Simulation summary

Task: estimate the PBEsol result for GaNi3Ca2 in #166.
Answer: density of states N(E) averaged over approximately EF ± 0.2 eV 0.520 states/eV per atom, shear modulus (VRH average) 40.33 GPa, VRH-averaged elastic modulus E 105.8 GPa, elastic stiffness coefficient c11 165.2 GPa, elastic stiffness coefficient c12 51.92 GPa and elastic stiffness coefficient c13 61.44 GPa

Task: estimate the r2SCAN result for Ir3Si in #140 ((001) plane strained biaxially by +1.5%).
Answer: density of states N(E) averaged over approximately EF ± 0.2 eV 0.594 states/eV per atom, elastic strain energy 9.147 meV per atom and half-trace of the in-plane stress tensor (compression negative) 6.849 GPa

Task: estimate the HSE06 result for SrNiCuSi in P63mc.
Answer: density of states N(E) averaged over approximately EF ± 0.2 eV 0.329 states/eV per atom

Task: estimate the PBEsol result for Al5NbW2 in #139 (lattice fixed to that of Ti2NbAl5).
Answer: density of states N(E) averaged over approximately EF ± 0.2 eV 0.617 states/eV per atom, shear modulus (VRH average) 56.81 GPa, VRH-averaged elastic modulus E 151.5 GPa, elastic stiffness coefficient c11 186.7 GPa, elastic stiffness coefficient c12 166.4 GPa and elastic stiffness coefficient c13 106.3 GPa

Task: estimate the r2SCAN+D4 result for Ag2CeN2 in P-3m1.
Answer: density of states N(E) averaged over approximately EF ± 0.2 eV 0.108 states/eV per atom

Q: What does vdW-DF give for Cu7Ag in #187 (6 GPa)?
A: The density of states N(E) averaged over approximately EF ± 0.2 eV is 0.289 states/eV per atom.

Q: What does PBEsol give for AlRhIrTi in #119?
A: The density of states N(E) averaged over approximately EF ± 0.2 eV is 0.273 states/eV per atom and the Fermi-surface average of vF is 6.143 10⁵ m/s.

Q: What does PBEsol+SOC give for TiPtNi2Ge2 in P4mm?
A: The density of states N(E) averaged over approximately EF ± 0.2 eV is 1.072 states/eV per atom.